Calculated properties

At the r2SCAN level, lithium substituting for titanium in TiSi (Pnma) shows a Bader charge of Li of 0.86 e, a magnetic moment of Li of 0 μB, a relaxation volume of 1.7 Å³, a shortest Li-Si distance of 2.53 Å and a shortest Li-Ti distance of 3.17 Å.